DFT results

PBEsol run on FeCoPdNi [Pmmm], Ag substituting for Fe, 12.5% Ag finished: electronic density of states near the Fermi level (within about 0.4 eV) = 0.891 states/eV per atom, spin polarization near the Fermi level = -57.80 %, net spin magnetisation per cell = 41.26 μB, maximum site-projected spin moment = 2.850 μB
optB88-vdW run on SrGa4 [I4/mmm], Cd substituting for Ga (4-fold site), 5% Cd finished: electronic density of states near the Fermi level (within about 0.4 eV) = 0.246 states/eV per atom
rev-vdW-DF2 run on monoclinic Ta3GeSi5 [C2], neutral V_Ta (10-fold site), simulation box of 27 atoms finished: electronic density of states near the Fermi level (within about 0.4 eV) = 0.304 states/eV per atom
PBE run on Nb2CSn MAX phase [P63/mmc], Pb substituting for Sn, 1 in 8 finished: electronic density of states near the Fermi level (within about 0.4 eV) = 0.480 states/eV per atom
LDA run on tetragonal GeAlAsSe [P4/mmm], neutral V_Ge, simulation box of 32 atoms finished: electronic density of states near the Fermi level (within about 0.4 eV) = 0.254 states/eV per atom
revPBE run on monoclinic In6As2Sb3P [Cm] finished: electronic density of states near the Fermi level (within about 0.4 eV) = 0.372 states/eV per atom
PBE run on tetragonal Ru2ZnGe [P4/mmm] finished: electronic density of states near the Fermi level (within about 0.4 eV) = 0.862 states/eV per atom
r2SCAN run on GeSi2C2Sn [P3m1], neutral O interstitial, 24-atom cell finished: electronic density of states near the Fermi level (within about 0.4 eV) = 0.079 states/eV per atom
r2SCAN run on cubic Ti3Sn [Pm-3m], neutral V_Sn, simulation box of 32 atoms finished: electronic density of states near the Fermi level (within about 0.4 eV) = 1.296 states/eV per atom
r2SCAN+D3(BJ) run on Zr2CSn MAX phase, neutral C_i, simulation box of 32 atoms finished: electronic density of states near the Fermi level (within about 0.4 eV) = 0.353 states/eV per atom
rSCAN run on hexagonal rhenium diboride, Cr_Re, 1 out of 8 finished: electronic density of states near the Fermi level (within about 0.4 eV) = 0.251 states/eV per atom
r2SCAN run on tetragonal TiTaCo6 [P4/mmm] finished: electronic density of states near the Fermi level (within about 0.4 eV) = 0.880 states/eV per atom
LDA run on trigonal Zr2WMoS8 [P3m1], neutral V_S (site 4 of 8), simulation box of 36 atoms (remark: doubtful: the average over energy may be far from the value at the Fermi level itself, and can even change the other way) finished: electronic density of states near the Fermi level (within about 0.4 eV) = 0.207 states/eV per atom
LDA run on hexagonal Zr5SiSb3 [P63/mcm] finished: electronic density of states near the Fermi level (within about 0.4 eV) = 0.454 states/eV per atom
r2SCAN run on monoclinic ZrNb2CN2 [C2/m], Ti_Zr, 1 out of 5 finished: electronic density of states near the Fermi level (within about 0.4 eV) = 0.375 states/eV per atom
PBEsol run on tetragonal BaMg2Zn2Si3 [P-4m2], La_Ba, 1 out of 4 finished: electronic density of states near the Fermi level (within about 0.4 eV) = 0.190 states/eV per atom
WC run on trigonal Zr2TiN3 [P-3m1], neutral V_Zr, simulation box of 24 atoms finished: electronic density of states near the Fermi level (within about 0.4 eV) = 0.322 states/eV per atom
PBEsol run on orthorhombic HfGeSi [F222] finished: electronic density of states near the Fermi level (within about 0.4 eV) = 0.314 states/eV per atom
PBE run on FeNi3S4, 2D sheet finished: electronic density of states near the Fermi level (within about 0.4 eV) = 0.878 states/eV per atom, spin polarization near the Fermi level = 27.27 %, maximum site-projected spin moment = 1.812 μB
optB88-vdW run on trigonal HfTiPtSe6 [P3m1] finished: electronic density of states near the Fermi level (within about 0.4 eV) = 0.249 states/eV per atom
r2SCAN run on hexagonal strontium digallide (SrGa2) [P6/mmm], La_Sr, 1 out of 8 finished: electronic density of states near the Fermi level (within about 0.4 eV) = 0.385 states/eV per atom
revTPSS run on orthorhombic Ti3Co2NiSi3 [Amm2] finished: electronic density of states near the Fermi level (within about 0.4 eV) = 0.740 states/eV per atom
PBE run on trigonal Ge2SbGaTe5 [P3m1] finished: electronic density of states near the Fermi level (within about 0.4 eV) = 0.334 states/eV per atom
PBE run on monoclinic TaSi3C2Ge2 [Pm] finished: electronic density of states near the Fermi level (within about 0.4 eV) = 0.216 states/eV per atom
PBE run on monoclinic Ti3WSi8 [Pm], Sn_Si (next to 4 Si and 4 Ti), 1 out of 32 finished: electronic density of states near the Fermi level (within about 0.4 eV) = 0.420 states/eV per atom
r2SCAN run on monoclinic Pt2Pd2GeSi3 [Pm], Ga_Ge, 1 out of 4 finished: electronic density of states near the Fermi level (within about 0.4 eV) = 0.239 states/eV per atom
vdW-DF-C09 run on LiBi [P4/mmm] finished: electronic density of states near the Fermi level (within about 0.4 eV) = 0.336 states/eV per atom
PBE+D3(BJ) run on trigonal Hf2SSe2Te [P3m1], neutral V_Hf (next to 3 Se and 3 Te), simulation box of 24 atoms (remark: doubtful) finished: electronic density of states near the Fermi level (within about 0.4 eV) = 0.253 states/eV per atom
PBE run on NbPt2Al3 [Pmc21] finished: electronic density of states near the Fermi level (within about 0.4 eV) = 0.460 states/eV per atom, Voigt–Reuss–Hill shear modulus = 37.45 GPa, isotropic Young's modulus in the Voigt–Reuss–Hill (VRH) scheme = 104.2 GPa, Poisson's ratio (Voigt–Reuss–Hill average) = 0.391, speed of sound (longitudinal, polycrystalline) = 4.586 km s⁻¹, aggregate shear-wave velocity VS = 1.939 km s⁻¹
PBE run on rhombohedral HgIn [R-3m] finished: electronic density of states near the Fermi level (within about 0.4 eV) = 0.437 states/eV per atom
r2SCAN+rVV10 run on TiSn2Se6 [R-3], neutral Li interstitial, 36-atom cell finished: electronic density of states near the Fermi level (within about 0.4 eV) = 0.325 states/eV per atom
r2SCAN+rVV10 run on Ti3VAl2C2 [P3m1], Ta substituting for Ti (site 3 of 3), 1 in 12 finished: electronic density of states near the Fermi level (within about 0.4 eV) = 0.413 states/eV per atom